Computed values

According to DFT-r2SCAN, Hf3CoPd2Al3 in P-62m, hexagonal has a CIELAB lightness L* of 81, a CIE 1976 a* coordinate of -3, a b* (CIELAB color) of 9 and a chroma in the CIE L*a*b* colour space of 9.